Q: What does HISS give for an O monovacancy next to 2 La substituted for 2 Hf near the interface of amorphous SiO2 capped with amorphous HfO2 (in the amorphous HfO2, 5.5 Å away from interface 1) (remark: one site in one model; the glass itself may hold the carrier; includes a wider rearrangement of the stack; the same calculation in HSE06 missed its lab check)?
A: The defect level (-1/-2) above EV of a-HfO2 is 5.43 eV.

Task: estimate the TASK result for vacant O site near the boundary between non-crystalline HfO2 and non-crystalline Al2O3 (z = 1.9 Å into a-HfO2 (z = 0 at interface 1), bonding neighbors: 3 Hf) (remark: one site in one model; a metastable level in HSE06; the glass itself may hold the carrier; the defect moves or rebonds away from this site; a lower structure may be missing; the same calculation in HSE06 missed its lab check).
Answer: defect level (+2/+1) above EV of a-HfO2 5.27 eV

Task: estimate the HSE06 result for interstitial O near the HfO2/GaN(0001) interface (0.3 Å into the GaN from interface 1, the Ga face, (0001), of GaN against HfO2, bonded to 1 Ga + 1 N at charge 0, bonded to 1 Ga + 2 Hf at charge -2) (remark: one site in one model; a metastable level; the defect moves or rebonds away from this site; its depth differs with its charge; this method missed its lab check).
Answer: defect level (-1/-2) above EV of a-HfO2 1.58 eV and (-1/-2) charge transition level below the CBM of amorphous HfO2 3.97 eV